DFT results

Task: estimate the DFT-r2SCAN result for the (110) surface of MoCr (space group Pm-3m) (6.3 Å film).
Answer: avg. NN distance rNN 2.538 Å, film thickness measured between the outermost atomic centers 4.196 Å and minimum nearest-neighbour distance 2.496 Å